Simulation summary

Within DFT (r2SCAN), Ba4Ag3Sn (space group Pmm2) is found to have an ε″ (interband, 3 eV) of 6.7 and an ε″ (interband, 5 eV) of 4.5. Within r2SCAN+rVV10, La6Si2AsI3 (space group C2/m) is found to have a N_5d(E$_{F}$) of La in states/(eV·La atom) of 0.77, a N_4f(E$_{F}$) of La in states/(eV·La atom) of 0.081, a N_3p(E$_{F}$) of Si in states/(eV·Si atom) of 0.080, a N_4s(E$_{F}$) of As in states/(eV·As atom) of 0.001, a N_4p(E$_{F}$) of As in states/(eV·As atom) of 0.041 and a N_5p(E$_{F}$) of I in states/(eV·I atom) of 0.043. Co2Zn (space group I4/mmm) was studied in DFT (r2SCAN), where its reflectivity at 450 nm equals 53 %, its reflectivity at 550 nm equals 60 %, its reflectivity at 633 nm equals 56 % and its reflectivity at 650 nm equals 57 %. YCuS2 (space group P212121) was studied in DFT (r2SCAN), where its average electron effective mass equals 0.63 m₀. Within DFT (r2SCAN), La4Fe3In16 (space group P4/mmm) is found to have a ⟨V$_{Bader}$⟩(La) of 23.8 Å^3, a ⟨V$_{Bader}$⟩(Fe) of 16.4 Å^3 and a ⟨V$_{Bader}$⟩(In) of 26.4 Å^3. Within DFT (r2SCAN), RuMg$_{2}$H$_{4}$ (space group Cmcm, no. 63) is found to have a hole effective mass along c of 0.28 m₀, a m$_{h}$* along b of 0.78 m₀ and a m$_{h}$* along a of 1.2 m₀. La6PdCl11 (space group C2/m) was studied in r2SCAN+rVV10, where its effective electron mass at 2° to the c direction equals 0.75 m₀, its electron effective mass at 2° from the normal to the bc plane equals 6.4 m₀ and its m$_{e}$*[010] equals 9.8 m₀. Within DFT (r2SCAN), Zn$_{3}$PdBa$_{2}$Ge$_{4}$ (space group P-4m2, no. 115) is found to have a distance between the nearest palladium and germanium atoms of 2.59 Å, a distance between the nearest zinc and germanium atoms of 2.59 Å and a distance between the nearest barium and zinc atoms of 3.45 Å.